clean Mo(110) surface, Mo(CO)6 adsorbed on a full inhibitor layer of 1-hexyne (bound by BuCCH → C6H9* + ½ H2; 5.9 per nm²), 1.54 nm² slab cell, gas phase at 10 Pa by transition-state theory on r2SCAN+rVV10 (remark: not checked against measurements; with estimated vibrations) -> log10(equilibrium coverage) of the molecularly adsorbed species at 250 °C, as a fraction of sites and with reactions neglected -9.9
dimer-reconstructed clean (100) surface of silicon, p(2×2) with buckled dimers, etch step COF2(g) → COF (on 2 Si) + F (on 1 Si) (COF2 breaking its C-F bond), in-plane supercell area: 1.18 nm2 by r2SCAN+rVV10 -> zero-point correction to the activation barrier from the adsorbed state -0.03 eV, ZPE(TS) − ZPE(separated reactants) -0.01 eV, zero-point energy correction to the pre-reaction adsorption energy 0.02 eV, ZPVE correction to ΔE_rxn (product relative to separated reactants) 0.00 eV
bare Cu(111), reaction [CH3O3S]* + Ru(tmm)(CO)3 → [CH3O3S]Ru(tmm)(CO)2* + CO (Ru(tmm)(CO)3 = tricarbonyl(trimethylenemethane)ruthenium) at a full inhibitor layer of methanesulfonic acid (bound by MeSO3H → CH3SO3* + ½ H2; 5.4 per nm²), 1.48 nm² cell, gas at 10 Pa by transition-state theory on rev-vdW-DF2//r2SCAN+rVV10 (remark: not checked against measurements; the reference layer relaxed to a lower form; with estimated vibrations) -> Arrhenius activation energy of the gaseous product's desorption step, 250 °C 0.22 eV, common logarithm of k_des in s⁻¹ for the volatile product at 250 °C 11.9
clean W(110) surface, inhibitor layer of thiophene (bound by thiophene → C4H4S*), 1.48 nm² periodic slab model by optB88-vdW//r2SCAN+rVV10 (remark: r2SCAN+rVV10 missed its lab check on layers' densities and losses) -> coverage at saturation, defined by site exhaustion or by further molecules gaining over 2.0 eV less than the first 2.7 molecules per nm²
aqueous reaction H2O + [PH(O)2(OPH(O)2)]²⁻ → [PH(O)2(OH)]⁻ + [PH(O)2(OH)]⁻, un-ionized molecules at 1 M in pure water, without explicit solvation by ωB97M-V/SMD//B3LYP-D4 (remark: checked against only a few measurements; continuum solvation is poor at so high a charge) -> ΔG_rxn at 25 °C -12.5 kJ mol⁻¹, electronic reaction energy ΔE 1.8 kJ mol⁻¹
O-bound H⁺ at the 180° DW on (100) in o-Hf0.5Zr0.5O2 (Pca2_1), tetragonal displacement pattern kept, polar layers unshifted, cations ordered on alternate (001) planes, +1 charge state, defect at (x, y, z) = (0.25, 0.75, 0.25) of the nonpolar parent cell, 3-fold O site, areal defect density 1/(51 Å²) on the wall by PBEsol on r2SCAN+rVV10 geometries (remark: not checked against measurements; uncorrected for its images' field, which can attract the wall) -> magnitude of the defect energy difference between the two domains 0.016 eV
m-HfO2, vacancy-Sn pair (V_{O}–Sn_{Hf}), charge +1, spin 1/2, on the O site with 3 Hf at a mean 2.08 Å, about C1 symmetry, nucleus: O with 4 Hf at 2.10 to 2.34 Å, 4.15 Å from the atom with the most spin by r2SCAN on HSE06 geometries (remark: this charge is never the stable one; in a test radical the isotropic part was over 25% off the all-electron value) -> ¹⁷O hyperfine coupling (A_xx + A_yy + A_zz)/3 -9.30 MHz, A_dip(¹⁷O) (A∥ = A_iso + 2A_dip) -2.60 MHz
CH2CH* on Al/Co-terminated CoAl(110) by rev-vdW-DF2 -> shortest C-Co distance (adsorbate C, surface Co) 1.94 Å, shortest C-Al distance (adsorbate C, surface Al) 2.19 Å, longest C-H bond length in the adsorbate 1.12 Å, r(C–C) within the adsorbate 1.44 Å
wurtzite GaN with Sc on 50% of the cation sites, (0001) film at -3% biaxial strain, one quasi-random Ga24Sc24N48 cell, lowest unconstrained path found for polarization reversal in 48 formula units by r2SCAN+rVV10 -> cell volume per cation at the saddle point 25.31 Å3, c/a ratio at the saddle point 1.654, calculated bandgap (at the transition state) 3.03 eV
aqueous conversion of [MnF3(H2O)3] (octahedral, quintet) to [MnF3(H2O)2] (square pyramidal, quintet), mass-balanced with liquid-phase water by r2SCAN-D4/SMD//B3LYP-D4 with no outer waters (remark: not checked against measurements) -> ΔG° at 25 °C 9.3 kJ mol⁻¹
single gas-phase pair of neutral H and Nb atoms, lowest state found, positive when the dipole vector (− to +) points toward Nb by scalar-relativistic r2SCAN -> dipole moment at R = 0.25 Å 0.05 D, dipole moment at R = 0.3 Å 0.10 D, dipole moment at R = 0.35 Å 0.15 D, dipole moment at R = 0.4 Å 0.26 D, dipole moment at R = 0.45 Å 0.26 D, dipole moment at R = 0.5 Å 0.29 D
gas-phase dissociative ionization e⁻ + Ta(NtBu)(NEtMe)3 → Ta(NtBu)(NEtMe)2 + NEtMe⁺ (rearranged) + 2 e⁻ by r2SCAN-D4//ωB97X-D3(BJ) (remark: not checked against measurements) -> 0 K thermochemical threshold energy 9.11 eV
atomic H on CH3-precovered Rh(111) (7.9 CH3/nm²), periodic surface cell of 1.01 square nanometres by rev-vdW-DF2 (remark: the search may have missed a lower arrangement of the layer) -> Bader net charge Q_ads -0.14 e, change in work function due to adsorption 0.03 eV, harmonic ν_max of the adsorbate 1195 cm-1
the gas-phase dissociative electron attachment e⁻ + MoO2(OiPr) → MoO2⁻ + OiPr by B2GP-PLYP-D3(BJ)//ωB97X-D3(BJ) (remark: not checked against measurements) -> 0 K thermochemical threshold energy 2.83 eV
hydroxylated α-Al2O3(0001) with a bridging OH density of 15.3 nm⁻², band of the umbrella of CH3 bonded to N (2 modes per cell) at the reacting site after the step O-H* + SiMe2(NMe2)2 → O-SiMe2(NMe2)* + HNMe2, slab model with a cell area of 1.4 nm² by PBEsol (remark: such values missed their lab check in r2SCAN+rVV10; the product may have lower forms) -> harmonic vibrational frequency (intensity-weighted average) 1370 cm-1
SiClCH3* → CH3* + SiCl* on Ni-terminated δ-Ni2Si(100) (b < a < c) by harmonic transition-state theory on rev-vdW-DF2 (remark: this method missed its lab check on barriers) -> log10(k_f/s⁻¹) at 200 °C 4.8, log10(k_f/s⁻¹) at 300 °C 6.2, log10(k_f/s⁻¹) at 400 °C 7.2, lg(k_rev/s⁻¹) at 300 °C, site-normalised, unit coverages 9.9
Mo3Al (space group Pm-3n), substrate-free layer, 0.43 nm thick, parallel to the (100) plane, 3-atomic-layer slab, Al/Mo termination on both surfaces, T = 300 K, transport along the higher-conductivity in-plane <100> direction by PBEsol + non-self-consistent spin-orbit coupling on rescaled r2SCAN geometries (remark: not checked against measurements; functionals differ widely on its moments) -> ballistic conductance per unit width at E − E_F = -0.2 eV 5.68 G₀/nm, ballistic conductance per unit width at E − E_F = -0.1 eV 4.58 G₀/nm, ballistic conductance per unit width at E − E_F = +0.1 eV 4.91 G₀/nm, ballistic conductance per unit width at E − E_F = +0.2 eV 4.01 G₀/nm
GaN (space group F-43m), S substituting for N at an intrinsic stacking fault (ISF) on (111), charge state +1 by r²SCAN (remark: not checked against measurements) -> dopant segregation energy at the site closest to the fault plane, taken from the side of the polar fault with the lower dopant energy, negative values meaning segregation is favored 0.164 eV, dopant segregation energy at the most favorable site near the fault, taken from the side of the polar fault with the lower dopant energy, negative values meaning segregation is favored -0.025 eV
hydroxylated rutile SnO2(110), with 4.7 terminal OH and 4.7 bridging OH per nm², 1.29 nm² cell by r2SCAN+rVV10 (remark: sensitive to the slab's thickness) -> highest occupied Kohn-Sham eigenvalue of the slab, measured from the vacuum level -7.49 eV, lowest unoccupied state of the slab, referenced to vacuum -5.20 eV
ZnInGaO4 (space group R3m), Li dopant on an In site, ordered approximant, net defect charge -2 e, 1×10²⁶ defects/m³, e-ph scattering omitted by r2SCAN + T-matrix and Boltzmann transport (remark: this method missed its lab check on dopants that give free carriers; the defect's scattering is probably a little low; the real, disordered material conducts heat much less well; rough, as an atom is too loosely held to be harmonic) -> defect contribution to the mean phonon scattering rate at 0.5 THz 0.086 ns⁻¹, defect contribution to the mean phonon scattering rate at 1 THz 1.2 ns⁻¹, defect contribution to the mean phonon scattering rate at 1.5 THz 5.2 ns⁻¹, defect contribution to the mean phonon scattering rate at 2 THz 12 ns⁻¹, defect contribution to the mean phonon scattering rate at 3 THz 65 ns⁻¹, defect contribution to the mean phonon scattering rate at 4 THz 89 ns⁻¹
zinc-blende ZnSe (space group F-43m), Sb dopant on a Zn site by HSE06 -> highest stable charge q 2 e, lowest stable charge state 0.00 e
the gas-phase dissociative electron attachment e⁻ + TiClBr2 → TiBr2 + Cl⁻ by CCSD(T)//ωB97X-D3(BJ) (remark: not checked against measurements) -> 0 K thermochemical threshold energy 0.98 eV
ZrNi2Al5 (space group I4/mmm), no grain boundaries, completely diffuse surface scattering, orientation average by r2SCAN + a Boltzmann size-effect model (remark: not checked against measurements; its bulk resistivity comes from a calculation that missed its lab check) -> electrical resistivity as a 5 nm thin film at 295 K 36.7 μΩ-cm, electrical resistivity as a 10 nm thin film at 295 K 26.8 μΩ-cm, electrical resistivity as a 20 nm thin film at 295 K 21.4 μΩ-cm, electrical resistivity as a 50 nm thin film at 295 K 18.0 μΩ-cm
Al(N(CH3)2)(C2H5)2* on Al-terminated Al3Ta(110) by rev-vdW-DF2 (remark: some starts fell apart, so it may be short-lived) -> vibrational zero-point energy change accompanying adsorption 0.02 eV, Bader net charge Q_ads -0.83 e, ΔΦ upon adsorption (1 adsorbate per 1.4 nm²) -0.43 eV, harmonic ν_max of the adsorbate 3003 cm-1
surface reaction CH2C_ads → CHC_ads + H_ads on Al3Sc(111), Al/Sc termination by r2SCAN+rVV10//rev-vdW-DF2 (remark: not checked against measurements) -> ΔE_r (each adsorbed species calculated separately) 0.03 eV
aqueous ligand exchange [Al(H2O)6]³⁺ + C2O4²⁻ → [Al(C2O4)(H2O)4]⁺ + 2 H2O, ligand, in any protonation state: oxalate by DLPNO-CCSD(T)/CBS//B3LYP-D4 plus ωB97M-V/SMD solvation with no outer waters (remark: the same calculation in ωB97M-V/SMD missed its lab check; the method's mean absolute error on like measurements is 9.5 log units) -> log K for binding at 25 °C 25.6
amorphous oxide with a metal composition of In:Ga:Zn = 1:1:4, In atom (bonded to 5 O at 2.06 to 2.15 Å), undefected host, quenched structure no. 4 by LAK on r2SCAN geometries (remark: such values missed their lab check, which had only other elements; a learned potential made the glass) -> quadrupole coupling constant C_Q of ¹¹⁵In 199 MHz
random substitutional Al0.917Cu0.083 alloy with the fcc structure by r²SCAN -> lattice parameter (a) 3.959 Å, average Al-Al bond length 2.809 Å, mean d(Al-Cu) 2.754 Å, average Cu-Cu bond length 2.840 Å
Cu atom inserted into amorphous LaAlO3, charge q = +2, E_F − E_VBM = E_g/2, mean of the per-cell minimum-energy sites by HSE06 on r2SCAN geometries (remark: not checked against measurements; a learned potential made the glass) -> incorporation energy relative to an isolated Cu atom -1.72 eV
amorphous In-Zn oxide (In:Zn = 1:2), Zn atom (with a share of the trapped electrons; neighbours O at 1.95, 1.96 and 2.07 Å; nearest metal In at 2.58 Å; 3.04 Å from the defect) at interstitial H (charge -1; as a hydroxyl; nearest metals Zn at 2.3 Å, Zn at 2.4 Å, Zn at 2.5 Å, In at 2.8 Å and Zn at 3.0 Å) by r²SCAN (remark: a learned potential made the glass; metals trap two of the electrons, and in HSE06 such forms are almost never as stable as charge +1) -> s-electron gain inside the atomic sphere vs. the same atom with no defect 0.05
CCHCHCC on the (0001) surface of ruthenium by RPBE//rev-vdW-DF2 (remark: the same calculation in rev-vdW-DF2 missed its lab check) -> E_f (vs. CH4(g), H2(g)) 6.82 eV
gaseous OsI, name: osmium monoiodide by PBE0-D3(BJ)//ωB97X-D3(BJ) -> electronic energy of the sextet state with respect to the quartet state 0.14 eV